Computed values

1. ordered GaSb<sub>0.5</sub>P<sub>0.5</sub> [I-42d]: r2SCAN magnetic moment per atom 0.00 μ_B/atom
2. Sn<sub>4</sub>MnSe<sub>5</sub> [I4]: r2SCAN magnetic moment per atom 0.00 μ_B/atom
3. Nb<sub>2</sub>Li<sub>6</sub>O<sub>7</sub> [C2/c]: HSE06 magnetic moment per atom 0.00 μ_B/atom
4. YNiGa3Ge [I4mm]: r2SCAN+rVV10 magnetic moment per atom 0.00 μ_B/atom
5. Nb<sub>4</sub>As<sub>3</sub> [Cmcm]: PBEsol magnetic moment per atom 0.00 μ_B/atom
6. Co<sub>4</sub>Ta<sub>4</sub>Si<sub>7</sub> [I4/mmm]: r2SCAN (remark: the magnetic order is undecided) magnetic moment per atom 0.00 μ_B/atom
7. GeMoO<sub>2</sub> [P2/c]: r2SCAN+U magnetic moment per atom 0.00 μ_B/atom
8. Sr3Ni2Al9 [Immm]: r2SCAN+rVV10 magnetic moment per atom 0.00 μ_B/atom
9. Ho3CuSi2 [Pnma]: r2SCAN (remark: 4f moments left out) magnetic moment per atom 0.00 μ_B/atom
10. Nb4O5 [Cmmm]: r2SCAN+rVV10 magnetic moment per atom 0.00 μ_B/atom
11. ZnUGe<sub>2</sub> [P4/mmm]: r2SCAN magnetic moment per atom 0.00 μ_B/atom
12. SiSeS [P21/c]: r2SCAN+D4 magnetic moment per atom 0.00 μ_B/atom
13. trirutile Ta<sub>2</sub>CuO<sub>6</sub>: r2SCAN magnetic moment per atom 0.00 μ_B/atom
14. AgCuInGaTe4 [I-4]: r2SCAN+rVV10 magnetic moment per atom 0.00 μ_B/atom
15. Ca3Pt2Cu [Pnma]: r2SCAN magnetic moment per atom 0.00 μ_B/atom
16. VIrO<sub>5</sub> [C2/c]: r2SCAN magnetic moment per atom 0.00 μ_B/atom